Formula, System, Theory, Remark, "dTS(W-C), breaking bond [Å]", "Magnitude of the imaginary vibrational wavenumber at the saddle point, slab kept rigid [cm-1]", net atomic Bader charges summed over the adsorbate in the transition state [e], Zero-point energy contribution to the forward activation barrier [eV]
the reaction W(cyclo[CCHCHCHCHCH])* → W* + cyclo[CCHCHCHCHCH]* on Si-terminated tetragonal WSi2(112) precovered with 14.5 Si per nm², 1.24 nm² cell, rev-vdW-DF2, the search may have missed a lower arrangement of the layer, 3.28, 2, -0.43, -0.02